Calculated properties

1. Pt4O4SeS3 in P3m1: vdW-DF-cx (remark: doubtful: the gap is so narrow that the bands may be inverted) conduction-band effective mass 0.53 m0
2. GaAlO3 in Cc, point defect N_O (next to 1 Al and 2 Ga), substituted fraction x = 1/24: PBE+D3(BJ) net μ_spin per cell 1 μ_B, largest on-site spin moment 0.547 μ_B
3. Nb4C3 in R3m, (11-20) slab, thickness t = 7.8 Å: MACE-MPA-0 (machine-learned potential) E_surf 2.61 J m⁻²
4. InGaAlP3 in Imm2, (010) slab, thickness t = 9.9 Å: r2SCAN meta-GGA E_surf 0.88 J m⁻²
5. PbBi in Fm-3m, (001) slab, thickness t = 9.6 Å: PET-OMAD-S (machine-learned potential) E_surf 0.30 J m⁻²
6. InGaO3 in Cm: DFT-LDA E_f -1.87 eV atom⁻¹
7. SnSi3O8 in Immm: HSE06@PBE computed widest DOS gap near the Fermi level EF 5.225 eV, computed E_LUMO − E_HOMO 5.225 eV
8. LaTiGe2 in Cmcm, neutral point defect Va_Ge (5-fold site), vs. pure elements, 32 atoms/cell: r2SCAN meta-GGA (remark: doubtful: it includes the strain energy of another functional's geometry) defect formation energy 3.12 eV
9. MnNiAl2 in P4/mmm, (110) slab, thickness t = 3.9 Å: DFT-LDA computed energy band gap 0.00 eV
10. Zr2TiN3 in P-3m1, (10-10) slab, thickness t = 10.9 Å: GGA-PBEsol average nearest-neighbor distance 2.102 angstrom, geometric slab thickness excluding atomic radii 9.698 angstrom, minimum nearest-neighbour distance 1.916 angstrom
11. Ge3Si3N8 in R3, point defect Al_Ge, substituted fraction x = 1/6: DFT-LDA (remark: doubtful: it includes the strain energy of another functional's geometry) substitution energy -1.61 eV
12. HfZrTi2O8 in Cmm2: r2SCAN meta-GGA length of lattice vector a 6.674 angstrom, length of lattice vector b 6.687 angstrom, cell length c 6.204 angstrom